ordered NiGe0.5Si0.5 (space group P21/m, no. 11) by SevenNet-0 (machine-learned potential) -> arithmetic mean of the Voigt and Reuss shear moduli 34.58 GPa, Young's modulus (Voigt–Reuss–Hill average) 96.19 GPa
Cd2MgSeTe2 (space group P3m1, no. 156) by PET-OMAD-S (machine-learned potential) -> arithmetic mean of the Voigt and Reuss shear moduli 13.13 GPa, Young's modulus (Voigt–Reuss–Hill average) 35.59 GPa, elastic modulus C11 62.92 GPa, elastic modulus C12 32.07 GPa, elastic modulus C13 28.46 GPa, elastic modulus C33 66.14 GPa
ordered AlAs0.75P0.25 (space group P-43m, no. 215) by GFN1-xTB (tight binding) -> arithmetic mean of the Voigt and Reuss shear moduli 30.47 GPa, Young's modulus (Voigt–Reuss–Hill average) 79.60 GPa, largest normal-mode wavenumber at the simulation cell's Brillouin-zone center 386.3 cm-1, mixing enthalpy with respect to F-43m AlP and F-43m AlAs -20.07 meV atom⁻¹, Voigt-Reuss-Hill Poisson ratio ν_VRH 0.306, Vickers hardness (empirical model) 4.600 GPa
Na4SeSO8 (space group F222, no. 22) by MACE-MPA-0 (machine-learned potential) -> arithmetic mean of the Voigt and Reuss shear moduli 20.18 GPa, Young's modulus (Voigt–Reuss–Hill average) 51.51 GPa, largest normal-mode wavenumber at the simulation cell's Brillouin-zone center 1017 cm-1, mixing enthalpy with respect to Fddd Na2SO4 and Fddd Na2SeO4 6.321 meV atom⁻¹, Voigt-Reuss-Hill Poisson ratio ν_VRH 0.276, polycrystalline longitudinal elastic wave velocity vl 4.832 km/s
AuYS2 (space group P3m1, no. 156) by PET-OMat-S (machine-learned potential) -> arithmetic mean of the Voigt and Reuss shear moduli 11.25 GPa, Young's modulus (Voigt–Reuss–Hill average) 31.39 GPa, elastic modulus C11 72.01 GPa, elastic modulus C12 52.65 GPa, elastic modulus C13 35.75 GPa, elastic modulus C33 61.15 GPa
Al6As5P (space group P31m, no. 157) by GFN1-xTB (tight binding) -> arithmetic mean of the Voigt and Reuss shear moduli 29.69 GPa, Young's modulus (Voigt–Reuss–Hill average) 77.70 GPa, largest normal-mode wavenumber at the simulation cell's Brillouin-zone center 400.4 cm-1, mixing enthalpy with respect to P63mc AlP and P63mc AlAs -15.19 meV atom⁻¹
ordered Sn0.25Ge0.5Si0.25O2 (space group Pm, no. 6) by MACE-MPA-0 (machine-learned potential) -> arithmetic mean of the Voigt and Reuss shear moduli 127.4 GPa, Young's modulus (Voigt–Reuss–Hill average) 318.4 GPa, largest normal-mode wavenumber at the simulation cell's Brillouin-zone center 820.6 cm-1
GeSi2C2Sn (space group P3m1) by MACE-MPA-0 (machine-learned potential) -> arithmetic mean of the Voigt and Reuss shear moduli 46.90 GPa, Young's modulus (Voigt–Reuss–Hill average) 123.0 GPa, elastic modulus C11 153.6 GPa, elastic modulus C12 68.65 GPa, elastic modulus C13 80.66 GPa, elastic modulus C33 236.4 GPa
ordered Si0.875Ge0.125 (space group P-43m, no. 215) by DFT-r2SCAN -> arithmetic mean of the Voigt and Reuss shear moduli 66.81 GPa, Young's modulus (Voigt–Reuss–Hill average) 161.9 GPa, alloy formation energy referenced to the Fd-3m phases of silicon and germanium 6.407 meV atom⁻¹, Voigt-Reuss-Hill Poisson ratio ν_VRH 0.212, Vickers hardness (empirical model) 10.09 GPa, polycrystalline longitudinal elastic wave velocity vl 8.191 km/s
TiNbRu2 (space group P4/mmm, no. 123) by MACE-MPA-0 (machine-learned potential) -> arithmetic mean of the Voigt and Reuss shear moduli 72.51 GPa, Young's modulus (Voigt–Reuss–Hill average) 196.1 GPa, elastic modulus C11 363.6 GPa, elastic modulus C12 119.2 GPa, elastic modulus C13 175.3 GPa, elastic modulus C33 326.4 GPa
ordered W0.5Mo0.5O2 (space group Cm, no. 8) by PET-OMAD-S+D3(BJ) (machine-learned potential) -> arithmetic mean of the Voigt and Reuss shear moduli 59.12 GPa, Young's modulus (Voigt–Reuss–Hill average) 148.8 GPa, Voigt-Reuss-Hill Poisson ratio ν_VRH 0.258
Hf3CN2 (space group I4/mmm, no. 139) by PET-OMAD-S (machine-learned potential) -> arithmetic mean of the Voigt and Reuss shear moduli 167.4 GPa, Young's modulus (Voigt–Reuss–Hill average) 411.0 GPa, elastic modulus C11 466.7 GPa, elastic modulus C12 193.0 GPa, elastic modulus C13 101.1 GPa, elastic modulus C33 540.9 GPa